PET-OMat-S (machine-learned potential) predicts that NbMnB (Fmmm, No. 69) has a min. optical phonon freq. at Γ (imag. as negative) of -239.7 cm⁻¹.
PET-OMAD-S (machine-learned potential) predicts that ordered In0.5Ga0.5Sb (P3m1, No. 156) has a min. optical phonon freq. at Γ (imag. as negative) of 33.93 cm⁻¹.